First-principles data

[DD-PBE0 on HSE06 geometries] magnesia (MgO), Mn at the Mg position, charge +1, spin 2, about D4h symmetry, nucleus: Mg with 6 O at 2.07 to 2.11 Å, 4.24 Å from the atom with the most spin, mean of 2 alike (remark: the isotropic part lacks core polarization): isotropic part of the ²⁵Mg hyperfine tensor = -0.51 MHz, anisotropic ²⁵Mg hyperfine coupling constant b (A∥ = a + 2b) = -0.11 MHz